Computed values

crystal  space group  case  method  remark  result
In4GaAs2Sb3  I-4m2  (100) surface, 4.4 Å film  AM05  -  calculated band gap E$_{g}$ 0.53 eV
TaV$_{3}$O$_{10}$  P$\bar{4}$m2  substitutional N impurity at the O site (next to 1 V), 5% N substitution  r2SCAN+rVV10  -  total spin moment per cell 1 Bohr magnetons; maximum site-projected spin moment 0.553 Bohr magnetons
Rb$_{2}$CuTaS$_{4}$  Fddd  (1 0 0) face, thickness t = 5.5 Å  DFT (PBEsol)  -  calculated E$_{g}$ (direct) 0.851 eV
Ca2PdCu4Ge3  P-4m2  neutral Ge interstitial, 30-atom cell, from the pure elements  vdW-DF2  doubtful: it includes the strain energy of another functional's geometry  E$_{form}$ 3.18 eV
ordered ScHf$_{0.75}$Zr$_{0.25}$IrCo  P$\bar{4}$3m  -  r2SCAN meta-GGA  doubtful: it includes the strain energy of another functional's geometry  mixing energy relative to ScHfIrCo and ScZrIrCo in the F$\bar{4}$3m structure 97.68 meV atom⁻¹
YAuGe  Cmc2$_{1}$  -  HSE06 hybrid DFT  doubtful: the average over energy may be far from the value at the Fermi level itself, and can even change the other way  N(E) within ~0.4 eV of E$_{F}$ 0.283 states/eV per atom
Ca$_{2}$RuRhO$_{6}$  C2/m  (1 1 0) face, thickness t = 8.9 Å  HSE06 hybrid DFT  doubtful  calculated band gap E$_{g}$ 0.58 eV
BeHgZnTe$_{3}$  Imm2  -  TPSS  doubtful: it includes the strain energy of another functional's geometry  heat of formation -0.25 eV/atom
Cd$_{2}$HgS$_{3}$  P3m1  (11$\bar{2}$0) face, thickness t = 8.3 Å  PBEsol+D3(BJ)  -  valence band maximum below the vacuum level 5.77 eV
SrRhGa  P4/nmm  (1 0 0) face, thickness t = 8.7 Å  r2SCAN+SOC  doubtful: it includes the strain energy of another functional's geometry  surface energy per unit area 1.01 J/m2
Zr$_{5}$Ti$_{2}$N$_{7}$  I4/mmm  substitutional Nb impurity at the Ti site, 10% Nb substitution  r2SCAN meta-GGA  -  N(E) within ~0.4 eV of E$_{F}$ 0.389 states/eV per atom
Mg$_{2}$Rh$_{6}$C  Fm$\bar{3}$m  substitutional Ge impurity at the C site, 1 in every 4 substituted  r2SCAN meta-GGA  -  substitution energy E$_{sub}$ 1.60 eV
WTi$_{2}$O$_{6}$  -  (10$\bar{1}$0) slab, ≈13-Å-thick layer with the outermost Ti substituted by Nb, indices in the ordered crystal's lattice basis  DFT (PBEsol)  -  N(E) within ~0.2 eV of E$_{F}$ 0.528 states/eV per atom
CsRbHCl  R3m  -  HSE12s  -  calculated E$_{g}$ (direct) 4.455 eV
Ti5TaIn4  P4/mmm  (110) surface, 8.3 Å film  PET-OMat-S (machine-learned potential)  -  surface energy per unit area 1.24 J/m2
Y$_{6}$Zn$_{5}$Sn  Immm  -  HSE06 hybrid DFT  -  heat of formation -0.48 eV/atom